Computed values

amorphous indium-gallium oxide (1:5 In:Ga), O atom (bonded to 3 Ga; 2.52 Å from the defect) at interstitial H (charge +1; as a hydroxyl; nearest metals Ga at 2.3 Å, In at 2.4 Å, Ga at 2.5 Å, In at 2.7 Å and Ga at 2.8 Å) by LAK on r2SCAN geometries (remark: such values missed their lab check; a learned potential made the glass) -> C_Q(¹⁷O) 4.26 MHz
N vacancy decorated with 2 F atoms in the interfacial region of Al2O3 on Al0.25Ga0.75N(0001), 1.5 Å into the Al0.25Ga0.75N from its (0001) gallium-face interface with Al2O3 (interface 1) by HISS (remark: one site in one model; not checked against measurements) -> E_bind(2 F) referenced to free atoms, positive for binding, q = -1 for both initial and final states 10.29 eV, binding energy w.r.t. 2 gas-phase F atoms (positive when bound), Fermi level at the conduction band edge of Al0.25Ga0.75N 10.29 eV
the aqueous cleavage of the Si-N bond of Si(OH)3-NHSiF3 (a cluster model of silicon nitride) by water (helped by H3PO4), 3 further explicit waters, etchant at 1 mol/L, an alternative to the lowest path found, associative path by r2SCAN-D4/SMD//B3LYP-D4 (remark: this method missed its lab check; ωB97M-V's Si-N barriers are far below those from measured etch rates) -> Δ‡G at 25 °C (greatest increase from the reactants or any preceding local minimum) 65.8 kJ mol⁻¹
InGaZnO4 in P2/m, No. 10, tungsten-zinc pair (W(In)–Zn(Ga)), Ga and Zn ordered in rows, charge 0, spin 1, on the In site with 6 O at a mean 2.19 Å, about Cs symmetry, nucleus: Ga with 5 O at 1.86 to 2.16 Å, 3.6 Å from the atom with the most spin by DFT-HSE06 (remark: sensitive to the k-mesh; rough, as it's sensitive to the k-mesh; the isotropic part lacks core polarization) -> ⁶⁹Ga isotropic hyperfine coupling 12.2 MHz, ⁶⁹Ga anisotropic hyperfine parameter b (A∥ = a + 2b) 0.64 MHz
single In adatom at a square-microfacet (A-type) step on the Ru(0001) surface by transition-state theory on PBEsol (remark: the same calculation in r2SCAN+rVV10 missed its lab check on barriers) -> single-path rate of adatom descent at the step via the hopping mechanism at 25 °C 1.8e+09 s⁻¹, single-path rate of adatom descent at the step via the hopping mechanism at 100 °C 6.3e+09 s⁻¹, single-path rate of adatom descent at the step via the hopping mechanism at 250 °C 2.6e+10 s⁻¹
sapphire (Al2O3), gallium-copper pair (Ga(Al)–Cu(i)), charge +3, spin 1, about C1 symmetry, nucleus: Cu with 6 O at 1.90 to 1.92 Å and 1 Al at 2.28 Å, part of the defect and with the most spin by DFT-HSE06 (remark: not checked against measurements) -> ⁶³Cu quadrupole coupling constant C_Q 4.08 MHz, asymmetry parameter of the electric-field-gradient (EFG) tensor 0.10
monoclinic ZrO2 in P21/c, No. 14, chlorine dopant on an oxygen site, charge +1, at a 3-fold site of O, C1 symmetry, atom: the defect's Cl, with 3 Zr and 9 O as neighbours by PBEsol at r2SCAN's lattice -> Einstein wavenumber ν̃_E in the stiffest direction with the remaining atoms held fixed 425 cm-1
Al_Si close to the SiO2–Si(001) interface, at a depth of 3.6 Å in the Si from interface 1 by DFT-r2SCAN (remark: one site in one model; shallow levels aren't counted) -> thermodynamically stable charge state across the entire band gap of Si -1 e
aqueous [Zn(C3H4N2)2(OH)(H2O)]⁺, tetrahedral, singlet, ligand bound by 2 ring N, protonated at ring N ×2; ligand, in any protonation state: imidazole by ωB97M-V/SMD//B3LYP-D4 with 12 explicit outer waters -> total IAO charge on the outer water molecules 0.08 e
zinc-blende BN, Si(i) migration, path: the lowest for long-range travel, charge 0 by DFT-r2SCAN (remark: not checked against measurements) -> lowest eigenvalue of the saddle-point elastic dipole tensor relative to the orientation-averaged ground state (positive for lattice expansion) -35.1 eV, middle eigenvalue of ΔP = P_saddle − ⟨P_ground state⟩, with ⟨ ⟩ the average over orientations (positive for lattice expansion) -4.6 eV, largest principal value of the saddle-point elastic dipole tensor relative to the orientationally averaged ground-state dipole tensor (positive for lattice expansion) 60.0 eV
Co segregated at the Σ3 (112)[1-10] symmetric tilt grain boundary in fcc Rh, solute coverage of one atom per 0.71 nm² by DFT-PBEsol (remark: only its sign in r2SCAN was checked against measurements) -> change in Griffith work of interfacial separation per solute atom (Rice-Wang, negative if embrittling), solute kept at the site where cleavage finds it 0.05 eV
the gas-phase protolysis MoO(NH2)2Cl2 + NH3 → MoO(NH2)3Cl + HCl by r2SCAN-D4//ωB97X-D3(BJ) (remark: the same calculation in ωB97M-V missed its lab check on transition metals' reaction enthalpies) -> Δ_rH(298 K) 42.8 kJ mol⁻¹
monoclinic HfO2(-111) fluorinated to 18.3 F atoms/nm², surface Hf atom (bonded to 4 F and 4 O, and to N of the adsorbate; 2.5 Å below the adsorbate-free surface's top heavy atom) beside intact adsorbed benzotriazole, 0.76 nm⁻² coverage by HSE06 ΔSCF on r2SCAN+rVV10 geometries (remark: its lab check passed, but had no case like this; the surface is metastable, as it has a lower form; a bond of the surface opens; less sure for a transition metal in a compound) -> Hf 4f7/2 binding energy shift relative to the substrate peak 1.10 eV
aqueous conversion of [Ba(H2PO4)(H2O)8]⁺ (capped square antiprismatic, singlet, ligand bound by 1 phosphoryl O, protonated at phosphoryl O ×2) to [Ba(H2PO4)(H2O)6]⁺ (square antiprismatic, singlet, ligand bound by 1 phosphoryl O and 1 phosphoryl OH, protonated at coordinated phosphoryl O and phosphoryl O), balanced by liquid water; ligand, in any protonation state: phosphate by ωB97M-V/SMD//B3LYP-D4 with no outer waters (remark: not checked against measurements) -> change in standard Gibbs free energy at 25 °C -16.8 kJ mol⁻¹
α-cristobalite SiO2(101) slab with single (Q3) silanols at a coverage of 4.9 nm⁻², C atom (in C8H19HfN2O2; bonded to 2 O and C) of the adsorbed product of the step O-Hf(NEtMe)3* + AcOH → O-Hf(NEtMe)2(OAc)* + HNEtMe (earlier: Hf(NEtMe)4 binds at O-H and loses NEtMe as HNEtMe), 0.61 nm⁻² coverage by r2SCAN ΔSCF on r2SCAN+rVV10 geometries (remark: its lab check passed, but had no case like this; the product may have lower forms; less sure, as electrons probably drifted into a level that the hole pulls down) -> E_B(C 1s) (adsorbate-free surface E_vac = 0, calibrated to one experimental line) 294.00 eV
fluorite CaF2, iridium dopant on a calcium site by DD-RSH-CAM (remark: this charge state isn't settled) -> nearest-neighbor Ir-F distance (charge state +3) 1.96 Å, magnitude of the Ir displacement from its lattice site for defect charge +3 0.00 Å, nearest-neighbor Ir-F distance (charge state +2) 1.93 Å, magnitude of the Ir displacement from its lattice site for defect charge +2 0.00 Å, nearest-neighbor Ir-F distance (charge state +1) 2.00 Å, magnitude of the Ir displacement from its lattice site for defect charge +1 0.00 Å
gaseous TaCl2(OH), name: dichloro(hydroxo)tantalum by PBE0-D3(BJ)//ωB97X-D3(BJ) (remark: not checked against measurements) -> VDE (rearranged anion) 1.35 eV
clean C54-TiSi2(001) slab, Mo atom (bonded to 5 Cl, and to 2 Si and 2 Ti of the surface) of intact adsorbed MoCl5, 0.64 nm⁻² coverage by r2SCAN on r2SCAN+rVV10 geometries (remark: the thin slab distorts; the surface is metastable, as it has a lower form; at best metastable, as a reacted form is lower) -> ground-state QTAIM charge of Mo 1.14 e, Q_Bader of Mo (final state, incl. core-hole charge) 0.72 e, local spin moment m_s(Mo) in the ground state 0.94 μ_B, spin moment on the molybdenum atom in the core-hole final state 0.00 μ_B, core-hole-induced increase in the adsorbate's Bader electron count (overestimates CT) 1.26
(111)-oriented silicon with H termination (1 H per surface Si), reaction Si-H* + SiH(NMe2)3 → Si-SiH(NMe2)2* + HNMe2 (ligand exchange on a hydrogen-ended surface), cell area 1.15 nm² by HSE06-D3(BJ)//r2SCAN+rVV10 (remark: not checked against measurements) -> ΔE_ads of the pre-reaction complex (negative when bound) -0.66 eV, reaction energy with reactants and products at infinite separation 0.01 eV, energy of the adsorbed products relative to the separated reactants, prior to desorption -0.42 eV, desorption energy of the gas-phase product 0.43 eV
the aqueous equilibrium [Cu(CN)2(H2O)]⁻ + CN⁻ ⇌ [Cu(CN)3]²⁻ + H2O, ligand, in any protonation state: cyanide by PBE0-D3(BJ)/SMD//B3LYP-D4 with no outer waters (remark: the same calculation in ωB97M-V/SMD missed its lab check; the method's mean absolute error on like measurements is 10.0 log units) -> log K for binding at 25 °C 8.0
gas-phase abstraction Rh(acac)3 + CH3 → Rh(CH3C(O)CHC(CH2)O)(acac)2 + CH4, acac: acetylacetonate by ωB97M-V//ωB97X-D3(BJ) -> Eckart tunnelling factor κ at 100 °C for the highest TS 8.4, Eckart tunnelling factor κ at 200 °C for the highest TS 3.5, Eckart tunnelling factor κ at 300 °C for the highest TS 2.3, Eckart tunnelling factor κ at 400 °C for the highest TS 1.8
BiSbTe3 in P2/m, No. 10, lead dopant on an antimony site, ordered alloy by DFT-HSE06 -> nearest-neighbor Pb-Te distance (charge state -1) 3.15 Å, magnitude of the Pb displacement from its lattice site for defect charge -1 0.07 Å
amorphous gallium-zinc oxide (2:1 Ga:Zn), O atom (neighbours Ga at 1.90 Å (which has 4 O), Zn at 1.98 Å (4 O), Zn at 2.05 Å (4 O), Zn at 2.10 Å (4 O); 1.75 Å from the defect) at an O vacancy (charge +2; the missing O was bonded to 2 Ga and 2 Zn; nearest metals Ga at 1.8 Å, Zn at 2.3 Å, Zn at 2.6 Å, Ga at 2.6 Å and Zn at 3.0 Å) by LAK with a full core hole on r2SCAN geometries (remark: such values missed their lab check; a learned potential made the glass; includes a lasting rearrangement of the glass) -> shift in the O K-edge absorption threshold with respect to the same atom without the defect 0.45 eV, O K-edge absorption centroid shift relative to the same atom without the defect -0.64 eV
HCHO(ads) → HCO(ads) + H(ads) on acetylacetonate-covered Mo(110) (2.3 ligands/nm²), 1.75 nm² cell, acac: acetylacetonate by harmonic transition-state theory on r2SCAN+rVV10//rev-vdW-DF2 (remark: the same calculation in rev-vdW-DF2 missed its lab check on clean surfaces' barriers; the layer has a lower arrangement that the search missed) -> log10 k_f(200 °C) in s⁻¹ 8.4, log10 k_f(300 °C) in s⁻¹ 9.2, log10 k_f(400 °C) in s⁻¹ 9.8
amorphous indium-zinc oxide (1:5 In:Zn), O atom (neighbours Zn at 1.91 Å (which has 4 O), Zn at 1.99 Å (5 O), In at 2.16 Å (6 O), In at 2.28 Å (5 O)), pristine, quenched model 5, 1 eV broadening, energies calibrated against the measured ZnO peak by r2SCAN with half a core hole (remark: not checked against measurements; a learned potential made the glass) -> X-ray absorption cross-section σ at O K-edge peak 1 of 3 1.00 Mb, X-ray absorption cross-section σ at the 2nd of 3 O K-edge peaks 0.84 Mb, O K-edge absorption cross section at the 3rd of 3 peaks 0.61 Mb
amorphous In-Ga-Zn oxide (In:Ga:Zn = 1:4:1), O atom (bonded to 1 In, 1 Ga and 1 Zn; 3.69 Å from the defect) at an O vacancy (charge 0; the missing O was bonded to 1 In, 1 Ga and 1 Zn; nearest metals Ga at 1.5 Å, In at 1.8 Å, Zn at 2.5 Å, Ga at 3.3 Å and Ga at 3.5 Å) by DFT-r2SCAN (remark: not checked against measurements; a learned potential made the glass; with the core hole its sign may differ) -> initial-state O 1s core-level binding energy shift relative to the O average in the defect-free film -0.30 eV, initial-state ΔBE(O 1s) vs. the same atom without the defect 0.01 eV
C in Fd-3m, No. 227, substitutional manganese, charge +1, spin 1, about C3v symmetry, nucleus: C with 4 C at 1.54 to 1.55 Å, 2.97 Å from the atom with the most spin, mean of 12 alike by r2SCAN on HSE06 geometries (remark: in a test radical the isotropic part was over 25% off the all-electron value) -> carbon-13 contact hyperfine coupling -1.20 MHz, dipolar ¹³C hyperfine coupling constant T (A∥ = a_iso + 2T) 0.83 MHz
clean In0.5Ga0.5As(110), etch step (*As)2(*Br)2InBr → the surface without it + InBr3(g) (InBr3 leaving; once the site has reacted with 3 Br2), 1.46 nm² supercell by ωB97M-V//r2SCAN+rVV10 (remark: not checked against measurements; the alloy is an ordered stand-in) -> energy change of reaction through to fully separated products 1.46 eV
NiSi in Pnma, No. 62, niobium atoms randomly occupying nickel lattice sites, concentration 6% on the nickel sublattice, 3.1 per 100 sites overall, frozen ions, orientationally averaged by LDA + Kubo-Greenwood on PBEsol geometries -> ρ_res 94.4 μΩ-cm, ratio of residual resistivity ρ_0 to defect content 30 μΩ cm per % of sites
reaction Cu(CH3CH(CH2)CH3)* → Cu* + CH3CH(CH2)CH3* on Al/Cu-terminated θ-CuAl2(101) by optB88-vdW//rev-vdW-DF2 (remark: the same calculation in rev-vdW-DF2 missed its lab check; a bond is so stretched that an adsorbate may be little more than its pieces; the surface itself rearranges; only an estimate, as no saddle converged; the top lies below the separated reactants or products) -> transition-state energy relative to the adsorbed reactant -0.08 eV
reconstructed, unterminated β-Si3N4(0001) slab, recoil ejection of Si from the surface, kick along the outward normal to the Si atom, which has 3 Si-N bonds to the surface and lies 0.66 Å below the highest atom, 1.50 nm² cell at 0 K, one trajectory after a recoil of 17.81 eV, the departing fragment being the kicked atoms with any ligands that hung on them, less any that have broken away by r2SCAN molecular dynamics -> local magnetic moment of the ejected fragment (atomic spheres) at 4.96 fs 0.00 μ_B, local magnetic moment of the ejected fragment (atomic spheres) at 10.27 fs 0.22 μ_B, local magnetic moment of the ejected fragment (atomic spheres) at 14.92 fs 0.00 μ_B, local magnetic moment of the ejected fragment (atomic spheres) at 20.92 fs 0.03 μ_B, local magnetic moment of the ejected fragment (atomic spheres) at 27.77 fs 0.10 μ_B, local magnetic moment of the ejected fragment (atomic spheres) at 34.46 fs 0.22 μ_B
Ni2Si in Pnma, No. 62, niobium dopant on a silicon site by DFT-r2SCAN -> Bader charge on Nb 1.25 e, μ(Nb) 0 μ_B, V_rel 7.8 Å3, nearest Nb–Ni separation 2.42 Å, nearest Nb–Si separation 2.97 Å